DFT results

[RPBE] C40 NbSi2 [P6222] (remark: not checked against measurements): G/A (ballistic) across (0001) = 0.354 ×10¹⁵ S/m², G/A (ballistic) across (10-10) = 0.352 ×10¹⁵ S/m², G/A (ballistic) across (11-20) = 0.363 ×10¹⁵ S/m², G/A (ballistic) across (10-11) = 0.379 ×10¹⁵ S/m², ⟨G/A⟩ in the ballistic limit, averaged over all plane normals = 0.372 ×10¹⁵ S/m²
[LAK] Tl (thallium) [Fm-3m], crystal structure from r2SCAN (remark: the lattice has imaginary phonons at 295 K in one or more functionals): ρ₀ × λ, isotropic constant electron mean free path = 8.01 ×10⁻¹⁶ Ω m²
[r2SCAN+rVV10] clean Ru(0001) surface, H2O adsorbed on a full inhibitor layer of acetylacetone (enol) (bound by Hacac → C5H7O2* + ½ H2; 2.5 per nm²), lateral cell area: 1.57 nm²: change in the cell's dipole moment on adsorption (positive if its positive end points outward) = 0.11 e Å, adsorption-induced work function change = -0.13 eV, zero-point energy (ZPE) contribution to the adsorption energy = 0.12 eV, ΔS_ads (harmonic, 250 °C, 1 bar) = -159 J/(mol K)
[harmonic transition-state theory on RPBE//rev-vdW-DF2] reaction Co(iPr-dad)2* → Co(iPr-dad)* + iPr-dad* on Al/Co-terminated CoAl(110), iPr-dad: 1,4-diisopropyl-1,4-diazabutadiene (remark: DFT didn't follow the whole path): log₁₀(k_−1/s⁻¹), reverse step, per site with θ = 1 for each reacting adsorbate, T = 300 °C = -8.3, log10 of the reactive sticking probability at 300 °C = -20.9
[HSE06 on r2SCAN geometries] low-density amorphous InGaZnO4 (5.24 g/cm³), O atom (bonded to 1 Ga and 2 Zn; 2.86 Å from the defect) at interstitial H (charge +1; as a hydroxyl; nearest metals Ga at 2.3 Å, Zn at 2.6 Å, Zn at 2.8 Å, Ga at 3.3 Å and In at 3.5 Å) (remark: such values missed their lab check; a learned potential made the glass): ¹⁷O QCC (C_Q) = 5.75 MHz
[r2SCAN+rVV10] bare NiAl(110), F atom (in F5W; bonded to W, and to Al of the surface; F-W 2.07 Å, F-surface Al 1.87 Å; one of 2 alike) of reacted WF6 (split into F5W (on Al and Ni) and F (on Al)), coverage 1.08 per nm² (remark: other products may be lower): perpendicular height above the outermost heavy atom of the adsorbate-free substrate = 2.0 angstrom
[ωB97M-V//ωB97X-D3(BJ)] gas-phase dissociative ionization e⁻ + Rh(OMe) → Rh + OCH3⁺ (rearranged) + 2 e⁻ (remark: not checked against measurements; a ground state's spin is unsure; an atom's spin-orbit lowering may be too small): thermochemical threshold at 0 K = 9.85 eV
[transition-state theory on r2SCAN+rVV10] hydroxylated (-111) surface of monoclinic ZrO2, with 4.5 bridging OH groups per nm², MoCl5 adsorbed on a full inhibitor layer of aniline (bound by aniline + OH* → C6H6N* + H2O; 2.3 per nm²), 1.33 nm² supercell, gas pressure 10 Pa (remark: not checked against measurements; with estimated vibrations): log10 θeq of the intact molecule at 400 °C, neglecting reactions = 0.0
[r2SCAN on r2SCAN+rVV10 geometries] α-cristobalite SiO2(101) slab with single (Q3) silanols at a coverage of 4.9 nm⁻², surface O atom (bonded to Si, and to Sn of the adsorbate; 0.4 Å below the adsorbate-free surface's top heavy atom) beside the adsorbed product of the step O-Sn(NMe2)3* + O3 → O-Sn(NMe2)2(NMeCH2-OOOH)* (earlier: Sn(NMe2)4 binds at O-H and loses NMe2 as HNMe2), surface coverage 0.61 nm⁻² (remark: the product may have lower forms): Bader charge on O in the ground state = -1.48 e, Bader charge of O with the core hole (hole charge included) = -0.84 e
[ωB97X-D3(BJ)] gaseous MoPhF5, name: pentafluoro(phenyl)molybdenum: molybdenum–carbon distance (centre to ligand) = 2.099 angstrom, minimum Mo–F distance between central atom and ligand = 1.833 angstrom, maximum Mo–F distance (central atom to ligand) = 1.845 angstrom, smallest angle subtended at molybdenum by its carbon and fluorine neighbours = 79 degrees, largest C–Mo–F bond angle = 146 degrees, θ_min(F–Mo–F) = 80 degrees
[DFT (r2SCAN)] diamond cubic silicon, point defect Mn(Si) (remark: may be far off, from a poor partition): manganese Bader net charge at a total defect charge of +1 = 0.40 e, manganese Bader net charge at a total defect charge of 0 = 0.44 e, manganese Bader net charge at a total defect charge of -1 = 0.47 e
[DFT (r2SCAN)] Al [Fm-3m], free-standing 2.99 nm thick (100) film, 15 atomic layers (remark: this method missed its lab check on elements' work functions): work function = 4.35 eV
[ωB97M-V//ωB97X-D3(BJ)] loss of neutral OH on electron ionization of gas-phase Sn(OH) to leave Sn⁺ and 2 free electrons (remark: not checked against measurements): thermochemical threshold at 0 K = 10.75 eV
[DFT-PBEsol] Ag (silver) [Fm-3m], point defect Ga(Ag) (remark: this method missed its lab check): relaxation volume ΔV_rel = -0.7 Å³, strain derivative of the formation energy under tensile biaxial strain in the (111) plane = 6 meV/%, strain derivative of the defect formation energy under uniaxial tension along [100] = 1 meV/%
[hybrid DFT (HSE06)] N_O defect in a-In-Zn-O (In/Zn = 2/1), O site, d(In–O) = 2.04, 2.05, 2.11 Å in the defect-free cell, EF = E_CBM, chemical potentials from ½N2 and ½O2 (remark: a learned potential made the glass; not checked against measurements, and a related check on crystals missed; one site in one model; includes a lasting rearrangement of the glass): charged-state formation energy (q = +1) = 5.43 eV
[DD-PBE0 on HSE06 geometries] wurtzite gallium nitride [P63mc], point defect As(N), charge +1, spin 1/2, about C1 symmetry, nucleus: N with 4 Ga at 1.93 to 1.97 Å, 3.2 Å from the atom with the most spin (remark: the sign means little, as η is near 1): ¹⁴N nuclear quadrupole coupling constant = -0.37 MHz
[PBEsol on rescaled r2SCAN geometries] Rh (rhodium metal) [Fm-3m], point defect Br(i), in 1 bar HBr + 1 bar H2, provided no compound precipitates (remark: not checked against measurements; the small cell strains the interstitial, raising its energy): log10 of the bromine solubility (atoms per host atom) at 100 °C = -109.7, log10 of the bromine solubility (atoms per host atom) at 400 °C = -63.4, log10 of the bromine solubility (atoms per host atom) at 800 °C = -41.8
[DFT (r2SCAN)] amorphous In-Zn-O with In:Zn = 1:2, O atom (bonded to 1 In and 3 Zn; 3.15 Å from the defect) at an O vacancy (charge +2; the missing O was bonded to 1 In and 3 Zn; nearest metals In at 2.3 Å, Zn at 2.4 Å, Zn at 2.5 Å, Zn at 2.7 Å and Zn at 3.3 Å) (remark: not checked against measurements; a learned potential made the glass; without the cell's charged background, about 0.2 eV higher per unit of positive charge; with the core hole its sign may differ): O 1s binding energy shift in the initial-state approximation, relative to the O mean in the pristine film = 0.55 eV, initial-state chemical shift of the O 1s XPS binding energy from the same atom's defect-free value = 0.00 eV
[rev-vdW-DF2] (CH3)2NNH2(ads) → N(CH3)2(ads) + NH2(ads) on F-covered Ir(111), initial F coverage 11.6 atoms nm⁻², simulation cell of 1.03 nm² in the surface plane: transition-state N–N bond length for the bond being broken = 2.76 angstrom, absolute value of the transition-state imaginary frequency, frozen slab = 56 1/cm, Q_ads^TS (Bader, net) = 0.31 e, ZPVE correction to the forward barrier height = -0.18 eV
[DFT (r2SCAN)] W segregant at the coincidence interface between Cu(111) and β-Si3N4(0001), substituting on the most compressed Cu site, one solute atom per 0.50 nm², matched at 9:1 surface cells, rotated by 0°, Si3N4 strained by -0.3% and -0.3% (remark: not checked against measurements; an idealized interface, with no sites tried inside the Si3N4): segregation energy from substitutional solution in bulk copper (negative when the solute is bound) = 0.08 eV
[r2SCAN+rVV10] H-covered Si0.5Ge0.5(100) surface (2×1, 1 H on each dimer atom), etch step (*Ge)(*GeH)(*Si)SiH + H(g) → (*GeH)(*Si)SiH2 + *Ge• (H• breaking the Si-Ge back bond, from the Si side), at a site with one Si that starts bonded to H at 1.49, Si at 2.36, Ge at 2.40 and Ge at 2.45 Å, whose 2.40 Å bond breaks, 1.22 nm² cell (remark: not checked against measurements; one random arrangement of the alloy): ΔE_rxn from isolated reactants to product = -1.10 eV
[LAK on r2SCAN geometries] amorphous In-Ga-Zn oxide (In:Ga:Zn = 1:3:2), O atom (bonded to 1 In, 2 Ga and 1 Zn; 2.79 Å from the defect) at interstitial H (charge -1; as H on metal; nearest metals In at 1.8 Å, Ga at 2.7 Å, Ga at 2.7 Å, Zn at 2.8 Å and Zn at 2.9 Å) (remark: such values missed their lab check; a learned potential made the glass; usually not the lowest form at this charge): ¹⁷O QCC (C_Q) = -2.20 MHz
[scalar-relativistic r2SCAN] free pair of neutral beryllium and arsenic atoms, spin-polarized (unrestricted), lowest state found: expectation value of S² at a separation of 1.4 Å = 0.76, expectation value of S² at a separation of 1.5 Å = 0.76, expectation value of S² at a separation of 1.6 Å = 0.76, expectation value of S² at a separation of 1.8 Å = 0.76, expectation value of S² at a separation of 2 Å = 3.76
[r2SCAN+rVV10] Al3O3N in the amorphous state, one He atom, bottleneck of one simulation cell, ring of 5 Al + 1 N + 4 O, centred 0.96 Å from the closest atom of the pristine glass, closest contact He···Al 2.10 Å (remark: not checked against measurements; a learned potential made the glass; bonds of the glass change): gas permeation barrier, taken as the maximum insertion energy along the easiest path through the glass with respect to the free gas = 1.45 eV, percolation barrier for diffusion through the glass, measured from the deepest site = 0.99 eV, ΔZPE (permeation barrier) = 0.06 eV
[RPBE-D3(0) on r2SCAN+rVV10 geometries] isolated O atom on suspended monolayer h-BN with one N monovacancy, the relaxed defect's two sides differ, and one is called the upper, where it lands from below: total spin magnetic moment = 1 Bohr magnetons
[LAK + Landauer transport] Al at the Σ27 (115)[1-10] symmetric tilt grain boundary in fcc Cu, substitutional (Cu replaced), solute loading 1.0 atoms per nm² (remark: the same calculation in r2SCAN missed its lab check on pure metals' clean boundaries; may depend on the cell's size; may not be converged; the boundary changed form in its last relaxation): solute contribution to the specific grain boundary resistance = 0.015 fΩ m², area-normalized resistance = 0.140 fΩ m², 1 − T̄ (T̄ = mean electron transmission probability) = 13.6 %, area-normalized Landauer conductance = 0.9735 ×10¹⁵ S/m²
[DFT-PBEsol] Al3Nb (niobium trialuminide) [I4/mmm], atomic site-swapping disorder, D0₂₂ structure, long-range order parameter S = 0.89, with 1 for perfect order and 0 for a random alloy: theoretical density = 4.54 g/cm^3, (V − V_perfect)/V_perfect at equal number of lattice sites (uncertainty ≥ 0.5 pp) = 1.3 %
[LAK on r2SCAN geometries] amorphous In-Ga-Zn oxide (In:Ga:Zn = 2:1:1), O atom (bonded to 2 In, 1 Ga and 1 Zn; 2.56 Å from the defect) at an O vacancy holding one H (charge +1; as H on metal; the missing O was bonded to 2 In and 2 Zn; nearest metals Zn at 1.8 Å, Zn at 2.0 Å, In at 2.3 Å, In at 2.6 Å and Ga at 3.4 Å) (remark: such values missed their lab check; a learned potential made the glass; the sign means little, as η is near 1): ¹⁷O QCC (C_Q) = 1.47 MHz
[hybrid DFT (HSE06)] monoclinic hafnia [P21/c], point defect C(O), charge +3, spin 1/2, on the O site with 3 Hf at a mean 2.08 Å, about C1 symmetry, nucleus: Hf with 7 O at 2.07 to 2.20 Å, 2.91 Å from the atom with the most spin (remark: the isotropic part lacks core polarization): isotropic hyperfine coupling constant of ¹⁷⁷Hf = 14.7 MHz, ¹⁷⁷Hf anisotropic hyperfine parameter b (A∥ = a + 2b) = 1.73 MHz
[r2SCAN+rVV10] clean Co(0001) surface, tricarbonyl(trimethylenemethane)ruthenium adsorbed on a full inhibitor layer of acetylacetone (enol) (bound by Hacac → C5H7O2* + ½ H2; 2.7 per nm²), lateral cell area: 1.47 nm²: closest approach of the molecule's H to any inhibitor O atom = 2.49 angstrom, h(Ru) of the precursor above the uppermost heavy atom of the unperturbed layer = 3.4 angstrom, sum of the Bader net atomic charges over the adsorbed molecule = -0.01 e
[LAK on r2SCAN geometries] amorphous In-Ga-Zn oxide (In:Ga:Zn = 1:1:4), O atom (bonded to 4 Zn; 3.64 Å from the defect) at an O vacancy holding one H (charge +1; as H on metal; the missing O was bonded to 4 Zn; nearest metals Zn at 2.1 Å, Zn at 2.3 Å, Zn at 2.4 Å, Zn at 2.6 Å and Zn at 3.3 Å) (remark: such values missed their lab check; a learned potential made the glass; includes a lasting rearrangement of the glass): ¹⁷O QCC (C_Q) = 1.14 MHz
[r2SCAN+rVV10 + harmonic transition-state theory on rescaled r2SCAN geometries and vibrations] Al3Sc (scandium trialuminide) [Pm-3m], C(i) migration (remark: not checked against measurements): log10 diffusivity (m²/s, T = 100 °C) = -32.0, log10 diffusivity (m²/s, T = 400 °C) = -20.2, log10 diffusivity (m²/s, T = 800 °C) = -14.7, activation energy for diffusion from the Arrhenius slope at 400 °C = 1.97 eV, log₁₀[D₀/(m² s⁻¹)] at 400 °C = -5.4